Simulation summary

| formula | space group | case | theory | remark | highest zone-center phonon frequency [cm⁻¹] |
|---|---|---|---|---|---|
| Cs₂MgH₄ | I4/mmm, tetragonal | (100) in-plane biaxial strain of +1.2% | GGA-PBEsol | without LO-TO splitting | 1012 |
| SrV₂O₆ | C2/m, monoclinic | - | r²SCAN+D3(BJ) | without LO-TO splitting | 927 |